Computed values

* an O vacancy with added N near the interface of amorphous SiO2 on amorphous InGaZnO4 (model 2), 1.2 Å into the amorphous InGaZnO4 from interface 1: HISS (remark: one site in one model; not checked against measurements) binding energy (positive if bound) relative to a free N atom (charge +1 before and after) 4.22 eV, binding energy (positive if bound) relative to a free N atom (charge 0 before and after) 4.42 eV, binding energy (positive if bound) relative to a free N atom (Fermi level at the CBM of amorphous InGaZnO4) 4.42 eV
* O vacancy with one extra N atom near the interface between (001)-oriented bixbyite In₂O₃ and an amorphous Al₂O₃ overlayer, 5.2 Å into the amorphous Al2O3 from interface 1: HSE06 (remark: one site in one model; a nearby site is lower; a lower state of another sort isn't counted; a lower structure may be missing; the passivant doesn't stay bonded at the defect; includes a wider rearrangement of the stack; not checked against measurements) binding energy (positive if bound) relative to a free N atom (Fermi level at the VBM of bixbyite In2O3) 8.85 eV, binding energy (positive if bound) relative to a free N atom (Fermi level at mid-gap of bixbyite In2O3) 6.24 eV
* V_O with added N near the a-Al₂O₃/a-In₃GaZn₂O₈ interface, 0.4 Å into the amorphous Al2O3 from interface 1: HSE06 (remark: one site in one model; not checked against measurements) binding energy (positive if bound) relative to a free N atom (charge +1 before and after) 4.38 eV, binding energy (positive if bound) relative to a free N atom (charge 0 before and after) 5.52 eV
* V_O with added N near the a-HfO₂/a-In₃GaZn₂O₈ interface, 6.4 Å into the amorphous In3GaZn2O8 from interface 1: r2SCAN (remark: one site in one model; includes a wider rearrangement of the stack; not checked against measurements) binding energy (positive if bound) relative to a free N atom (charge +1 before and after) 2.86 eV
* V_O with added N near the a-HfO₂/a-InGa₃Zn₂O₈ interface, 1.0 Å into the amorphous HfO2 from interface 1: HISS (remark: one site in one model; includes a wider rearrangement of the stack; a lower structure may be missing; not checked against measurements) binding energy (positive if bound) relative to a free N atom (charge +2 before and after) 1.25 eV, binding energy (positive if bound) relative to a free N atom (Fermi level at the VBM of amorphous InGa3Zn2O8) 7.25 eV, binding energy (positive if bound) relative to a free N atom (Fermi level at mid-gap of amorphous InGa3Zn2O8) 3.44 eV, binding energy (positive if bound) relative to a free N atom (Fermi level at the CBM of amorphous InGa3Zn2O8) 3.98 eV
* an O vacancy with added N near the interface of amorphous Al2O3 on amorphous InGa3Zn2O8, 1.1 Å into the amorphous InGa3Zn2O8 from interface 1: HISS (remark: one site in one model; a lower structure may be missing; not checked against measurements) binding energy (positive if bound) relative to a free N atom (Fermi level at the CBM of amorphous InGa3Zn2O8) 5.41 eV
* V_O with added N near the a-HfO₂/a-InGaZn₄O₇ interface, 0.6 Å into the amorphous InGaZn4O7 from interface 1: HISS (remark: one site in one model; a nearby site is lower; a lower state of another sort isn't counted; includes a wider rearrangement of the stack; a lower structure may be missing; not checked against measurements) binding energy (positive if bound) relative to a free N atom (Fermi level at the CBM of amorphous InGaZn4O7) 5.51 eV
* V_O with added N near the a-Al₂O₃/a-InGaZnO₄ interface, 1.2 Å into the amorphous Al2O3 from interface 1: HISS (remark: one site in one model; includes a wider rearrangement of the stack; not checked against measurements) binding energy (positive if bound) relative to a free N atom (charge +1 before and after) 2.96 eV, binding energy (positive if bound) relative to a free N atom (charge 0 before and after) 4.97 eV
* an O vacancy with added N near the interface of amorphous Al2O3 on amorphous InGaZn4O7, 6.4 Å into the amorphous InGaZn4O7 from interface 1: r2SCAN (remark: one site in one model; a lower structure may be missing; not checked against measurements) binding energy (positive if bound) relative to a free N atom (Fermi level at mid-gap of amorphous InGaZn4O7) 2.87 eV